{"compound": "layered antiperovskite Na4OI2(100) surface", "system": "film 9.3 angstroms in thickness", "method": "r²SCAN", "surface energy [J m-2]": 0.30}
{"compound": "Co1 Fe1 Mn2(100) surface", "space_group": "I-4m2", "system": "film 5.2 angstroms in thickness", "method": "SevenNet-0 (machine-learned potential)", "surface energy [J m-2]": 2.00}
{"compound": "O2 Sr1(001) surface", "space_group": "Immm", "system": "film 9.7 angstroms in thickness", "method": "HISS", "remark": "doubtful: it includes the strain energy of another functional's geometry", "surface energy [J m-2]": 0.71}
{"compound": "Au2 Nb3(110) surface", "space_group": "I4/mmm", "system": "film 9.5 angstroms in thickness", "method": "HSE", "remark": "doubtful: it includes the strain energy of another functional's geometry", "surface energy [J m-2]": 1.85}
{"compound": "NbAuAl", "space_group": "P-6m2", "system": "(11-20) surface, 10.9 Å film", "method": "r²SCAN+D3(BJ)+SOC", "remark": "doubtful: it includes the strain energy of another functional's geometry", "surface energy [J m-2]": 2.17}
{"compound": "Ca2 Mg1 Sr2(110) surface", "space_group": "I4/mmm", "system": "film 5.9 angstroms in thickness", "method": "optB88-vdW", "remark": "doubtful: it includes the strain energy of another functional's geometry", "surface energy [J m-2]": 0.46}
{"compound": "In1 S1 Te1(110) surface", "space_group": "P2_1/c", "system": "film 8.4 angstroms in thickness", "method": "PBEsol+D3(BJ)", "remark": "doubtful: it includes the strain energy of another functional's geometry", "surface energy [J m-2]": 0.56}
{"compound": "Au1 La2 Rh2(110) surface", "space_group": "Cmmm", "system": "film 3.8 angstroms in thickness", "method": "HSE", "remark": "doubtful: it includes the strain energy of another functional's geometry", "surface energy [J m-2]": 1.01}